[r2SCAN meta-GGA] O_i at the asymmetric 77° GB (9 -5 -4 -3)/(-3 8 -5 -7), hcp Ru, site ranked 73 of 116 from the most stable by a learned potential, 1.09 solute atoms per nm²: shortest O-Ru distance = 1.91 Å, Bader charge of the O solute = -0.98 e, Voronoi volume of the O solute = 10.0 Å³